DFT-PBEsol run on HfZrSe3Te (space group Pm), sheet, 1 layer (remark: doubtful) finished: density of states within about 0.2 eV of the Fermi level = 0.131 states/eV per atom
DFT-PBEsol run on rhombohedral Al5PAs4 (space group R3m) finished: calculated band gap = 1.27 eV
DFT-PBEsol run on rhombohedral B2NP (space group R3m) finished: volume = 8.7 Å³ per atom
DFT (LDA) run on orthorhombic InGaP2 (space group Pmn2_1), P_In (q = 0), biaxially strained by -2.25% in the (001) plane, supercell of 32 atoms, pure-element chemical potentials (remark: doubtful: it includes the strain energy of another functional's geometry) finished: defect formation energy = 2.19 eV
DFT (LDA) run on cubic Mg3ZnO4 (space group Pm-3m), N_O (next to 4 Mg and 2 Zn), 12.5% N doping (remark: doubtful) finished: net spin moment of the cell = 0.265 μB, largest spin moment on one atom = 0.061 μB
DFT-r2SCAN run on cubic Pb4Se3S (space group Pm-3m) finished: elastic Debye temperature = 208.3 K
MACE-MPA-0 (machine-learned potential) run on trigonal WMoAl10 (space group P312), Zn_Al (site 3 of 5), 1 of 30 replaced finished: substitution energy = 0.14 eV
WC run on monoclinic InAlGa2P4 (space group Cm) (remark: doubtful: it includes the strain energy of another functional's geometry) finished: energy of mixing from InGa3P4 and InAl3P4 in the Cm structure = 1.428 meV/atom
PBE0 run on ScGaAl2N4 (space group P3m1) finished: calculated widest gap near the Fermi level = 4.994 eV, calculated gap between filled and empty levels = 4.994 eV
r2SCAN+rVV10 run on rhombohedral ScGa2AlO6 (space group R3) (remark: doubtful: it includes the strain energy of another functional's geometry) finished: energy of mixing from Sc3AlO6 and Ga3AlO6 in the R3 structure = 17.71 meV/atom
HSE06@PBE run on WZ indium(III) phosphide (11-20) surface, d_slab = 6.2 Å finished: electron affinity = 3.98 eV [experimental value: InP (F-43m): electron affinity 4.4 eV (300 K)]
DFT (LDA) run on orthorhombic Hf3ZnN (space group Cmcm), Zn_i (q = 0), 30-atom simulation cell, with respect to the elemental phases (remark: doubtful: it includes the strain energy of another functional's geometry) finished: defect formation energy = 2.16 eV
DFT-PBE run on monoclinic Cd3Zn2S5 (010) surface (space group Cm), d_slab = 8.1 Å finished: surface energy = 0.34 J/m²
r2SCAN+D3(BJ) run on rhombohedral MoSTe (space group R3m), free-standing 2D crystal, 2 ML (remark: doubtful) finished: work function = 3.44 eV
DFT-r2SCAN run on Li6MgCl8 Suzuki phase, V_Cl (q = 0) (6-fold site), periodic cell with 30 atoms finished: calculated widest gap near the Fermi level = 4.097 eV, calculated gap between filled and empty levels = 0.578 eV
optB88-vdW run on monoclinic Mn5O8 (space group C2/m), Mn_i (q = 0), periodic cell with 26 atoms (remark: doubtful: the moment doesn't fit the electron count, so bands are partly filled on this k-mesh) finished: calculated gap between filled and empty levels = 0.000 eV
DFT-PBE run on orthorhombic TiAl2 (space group Cmmm) finished: density of states within about 0.2 eV of the Fermi level = 0.425 states/eV per atom
DFT-HSE06 run on rock salt lead(II) sulfide (space group Fm-3m) finished: calculated band gap = 0.61 eV [experimental value: band gap 0.4 eV (bulk)]
DFT-PBE run on indium(III) antimonide-I (110) surface, d_slab = 11.7 Å finished: ionization potential = 4.52 eV [experimental value: ionisation energy 4.77 eV (single crystal, (110) face, 300 K, p-type, 5e14 cm-3, photoelectric emission)]
GFN1-xTB (tight binding) run on Si2CGe (space group P-4m2), neutral Ge-on-Si antisite (next to 2 C), 32-atom cell finished: density of states within about 0.4 eV of the Fermi level = 0.054 states/eV per atom
DFT-PBEsol run on trigonal MgAlInTiN4 (space group P3m1) (remark: doubtful) finished: static permittivity = 23.4
DFT (LDA) run on zinc blende gallium antimonide (110) surface, d_slab = 6.6 Å finished: electron affinity = 4.79 eV [experimental value: electron affinity 4.06 eV (single crystal, (110) face, photoelectric threshold minus gap)]
DFT-PBE run on hexagonal molybdenum mononitride (10-10) surface (space group P6_3/mmc), d_slab = 7.4 Å finished: density of states within about 0.2 eV of the Fermi level = 0.620 states/eV per atom
r2SCAN+D3(BJ) run on rhombohedral Ga2TeSe (space group R3m), free-standing 2D crystal, 1-layer-thick film (remark: doubtful) finished: electron affinity = 4.02 eV